DFT results

Within r2SCAN with HSE06 band edges, Mo₃S₄ on top of 6H-SiC (000-1) (remark: this method failed its lab check) is found to have an electron Schottky barrier of 1.40 eV and a hole Schottky barrier of 1.51 eV.

rock-salt NbN (100) on rhombohedral BaTiO₃ (11-20) was studied in r2SCAN+rVV10 with HSE06 band edges (remark: this method failed a lab check: a barrier's change between two metals on one substrate), where its electron Schottky barrier equals 0.21 eV and its hole Schottky barrier equals 3.46 eV.

Within r2SCAN with hybrid band edges, an amorphous Ta₀.₈Si₀.₂O₂.₄/4H-SiC stack (remark: a learned potential made the glass; this method failed a lab check: barrier for electrons) is found to have an electron barrier height of 0.636 eV.

Within r2SCAN with HSE06 band edges, YRh on Si(110) (remark: this method failed its lab check) is found to have an electron Schottky barrier of 0.55 eV and a hole Schottky barrier of 0.57 eV.

Within r2SCAN+rVV10 with HSE06 band edges, W(110) on ZnAl2O4(001) (spinel structure) is found to have an electron Schottky barrier of 2.58 eV.

Ir₄Si₅ (100) on InAs (110) was studied in r2SCAN+rVV10 with HSE06 band edges (remark: this method failed a lab check: a barrier's change between two metals on one substrate), where its electron Schottky barrier equals -0.25 eV and its hole Schottky barrier equals 0.55 eV.

Within r2SCAN with HSE06 band edges, W₂B on top of InAs (001) (remark: this method failed its lab check) is found to have an electron Schottky barrier of -0.36 eV and a hole Schottky barrier of 0.61 eV.

Au₃Cu on top of SiGe (110) was studied in r2SCAN with HSE06 band edges (remark: this method failed its lab check), where its electron Schottky barrier equals 0.78 eV and its hole Schottky barrier equals 0.26 eV.